DFT results

Within PBEsol on HSE06 geometries, Sc on Hf's site next to W on Hf's site in monoclinic HfO2 (P21/c) (charge -1, spin 1, about C1 symmetry, nucleus: Hf with 7 O at 2.04 to 2.24 Å, 3.41 Å from the atom with the most spin) is found to have a net unpaired spin inside the atomic Voronoi polyhedron of 0.008 electrons.

Within PBEsol, the band of the Si-O stretch of OH bonded to Si (mixed with the motion of the slab's own bonds; the lower in wavenumber of 2 such; 3 modes per cell) at the reacting site after the step O-SiMe3* + MoO2Cl2 → O-MoO2Cl* + SiMe3Cl (earlier: SiMe3(NMe2) binds at O-H and loses NMe2 as HNMe2) on OH-terminated α-cristobalite SiO2(101) with 4.9 single Si-OH groups per nm² (1.6 nm² cell) (remark: the product may have lower forms) is found to have an average bond length for the stretching mode of 1.638 Å.

The band of the umbrella of CH3 bonded to Al (one mode per cell) at the reacting site before the step Cl* + AlMe2* → AlMe2Cl (earlier: AlMe2Cl monomer dissociates at its bond to Cl) on bare Ir(111) (1.0 nm² cell) was studied in r2SCAN+rVV10 (remark: not checked against measurements), where its IR intensity per cell with the field normal to the surface equals 5.3 km/mol.

The etch reaction Ni(s) + 2 HCOOH(g) → Ni(HCOO)2(g) + H2(g) of bulk-phase Ni (Fm-3m) was studied in RPBE//r2SCAN+rVV10 (remark: only r2SCAN+rVV10 has a lab check's verdict; another spin state is close in energy), where its overall energy of reaction per atom etched equals 1.74 eV.

B on Be's site next to B on Be's site in wurtzite BeO (P63mc) (charge -1, C1 symmetry, local vibrational mode: the only one, shared by the defect's B and B) was studied in r2SCAN (remark: its lab check passed, but had no case like this), where its vibrational isotope shift Δν in the harmonic approximation with both B atoms of the complex changed from ¹¹B to ¹⁰B equals 53.3 cm-1.

S at the symmetric Σ5 (310)[001] tilt GB in W (bcc) (interstitial, 3.15 solute atoms per nm²) was studied in r2SCAN (remark: the solute changed the boundary's structure), where its smallest distance between an sulfur atom and any tungsten atom equals 2.41 Å, its S solute Bader net charge equals -1.46 e and its segregation-induced normal expansion of the grain boundary, relative to the undecorated boundary equals 0.23 Å.

solid Cr(C2HF2N)(CO)5 (C2HF2N has SMILES [C-]#[N+]C(F)F) (molecular crystal, space group P-1, 2 formula units per primitive cell) was studied in rev-vdW-DF2 (remark: this method missed its lab check on differences between like compounds; probably too high, as the crystal has no thermal expansion or disorder; a very soft mode may overstate the entropy and pressure), where its ΔS_sub(298 K, 1 bar) equals 269 J/(mol K).

The band of the symmetric C-H stretch of CH3 bonded to Si (2 modes per cell) at the reacting site after the step SiMe2(NMe2)2 → SiMe2(NMe2)* + NMe2* on bare α-Al2O3(0001) (1.4 nm² cell) was studied in r2SCAN+rVV10 (remark: such values missed their lab check in r2SCAN+rVV10; other bonds also changed, which the equation doesn't show; the product may have lower forms), where its intensity-weighted centroid of the harmonic frequencies equals 2989 cm-1, its anharmonic frequency (Morse estimate) equals 2861 cm-1 and its harmonic freq. (deuterated, H → D) equals 2147 cm-1.

V_O defect in amorphous In-Al oxide, In/Al = 2/1 (mean over sites, Fermi level at the conduction band minimum, against ½O2) was studied in HSE06 (remark: a learned potential made the glass; not checked against measurements; some of its traps are shallow in r2SCAN, and may ionise in a larger cell), where its E_f (q = 0) equals 3.64 eV.

SiH4(a) → SiH3(a) + H(a) on the Mo(321) surface with a preadsorbed silicon density of 5.4 atoms/nm² (1.11 nm² cell) was studied in r2SCAN+rVV10//rev-vdW-DF2 (remark: the same calculation in rev-vdW-DF2 missed its lab check on clean surfaces' barriers; an adsorbed state may be short-lived), where its Ea,rev (from separately adsorbed products) equals 1.10 eV.

Within LAK on r2SCAN geometries, an O atom (bonded to 1 In and 3 Zn; 2.94 Å from the defect) at interstitial H (charge -1; as H on metal; nearest metals In at 1.8 Å, Zn at 2.5 Å, Zn at 2.6 Å, Zn at 2.7 Å and Zn at 3.2 Å) in In-Zn-O in the amorphous phase (In:Zn at. ratio 1:3) (remark: such values missed their lab check; a learned potential made the glass; usually not the lowest form at this charge) is found to have an oxygen-17 quadrupolar coupling C_Q of -2.17 MHz.

A Zn atom (bonded to 4 O at 1.91 to 2.22 Å) in Ga-Zn-O in the amorphous phase (Ga:Zn at. ratio 1:1) (defect-free, quenched sample 8) was studied in r2SCAN with semicore states (remark: such values missed their lab check; a learned potential made the glass), where its ⁶⁷Zn NMR quadrupolar coupling parameter C_Q equals 27.3 MHz.

Within r2SCAN, Hf interstitial in a-NbN (relaxed from the largest voids, mean over sites) (remark: not checked against measurements; a learned potential made the glass) is found to have a dissolution energy relative to bulk Hf of -1.63 eV.

The band of the wag of GeH2 bonded to two Ge (one mode per cell) at the reacting site after the step Ge2H6(g) → Ge2H5* + H* (at neighbouring atoms of two dimers in one row (bare Si and bare Ge)) on Si(001)-2×1 surface without adsorbates (2.4 nm² cell) was studied in rev-vdW-DF2 (remark: the product may have lower forms), where its harmonic vibrational frequency equals 566 cm-1.

Within r2SCAN-D4//ωB97X-D3(BJ), the gas-phase dissociative electron attachment e⁻ + Cr(CO)4(NH3) → Cr(CO)4⁻ + NH3 (remark: not checked against measurements) is found to have a thermodynamic threshold (T = 0 K) of -0.59 eV.

An ordered monolayer of the sulfonic acid C8H18O3S (R-SO3H → RSO3* + H*, R = octyl, H* on a surface anion) on uncovered (10-10) surface of hexagonal wurtzite-type ZnO was studied in r2SCAN+rVV10 on rev-vdW-DF2 geometries (remark: not checked against measurements; a small difference, which magnifies errors), where its energy change per molecule added on taking the packing density from 2.39 to 2.98 per nm² (negative if energy is released) equals -4.0 eV and its energy change per molecule added on taking the packing density from 2.98 to 3.98 per nm² (negative if energy is released) equals -2.6 eV.